formula  space group  theory  average volume per atom [Å³ per atom]
In₂GaAl₃P₆  #21  PBEsol  21.9
Nb₂Ru  #69  HISS  16.3